DFT results

Task: estimate the r2SCAN result for Cs2SnH6 in P-3m1, trigonal (remark: without LO-TO splitting).
Answer: highest phonon wavenumber at q = 0 (without LO–TO splitting) 1577 1/cm

Q: What does PBEsol give for CaZn2SSe2 in I-4m2, tetragonal?
A: The harmonic mean of the directional hole effective masses is 0.907 m₀.

Task: estimate the r2SCAN result for Ti2VGeSi5 in C2, monoclinic.
Answer: calculated bandgap 0.00 eV

Task: estimate the LDA result for ScInS3 in Cmc21, orthorhombic.
Answer: formation energy from the elements -1.31 eV/atom